r2SCAN+U predicts that the (110) face of CrGeSbO6 (space group P42nm) has an ionization potential (IP) of 6.80 eV. r2SCAN+rVV10 gives the (0001) face of ilmenite NaSbO3 (space group R-3) an ionization potential (IP) of 5.64 eV. r2SCAN+rVV10 gives the (100) surface of BaCd2O3 (space group Pmmn) an ionization potential (IP) of 4.55 eV. r2SCAN gives the (110) face of Mg3MoN4 (space group I-42m) an ionization potential (IP) of 5.78 eV. r2SCAN gives the (10-1) face of Cd2Ge2Sb3N (space group C2) an ionization potential (IP) of 4.43 eV. r2SCAN+rVV10 predicts that the (100) face of orthorhombic CdP2 has an ionization potential (IP) of 4.83 eV. r2SCAN+rVV10 gives the (0001) face of ScGeSe3 (space group R-3) an ionization potential (IP) of 6.38 eV. r2SCAN+rVV10 predicts that the (010) face of Si2BP (space group Cc) has an ionization potential (IP) of 5.08 eV.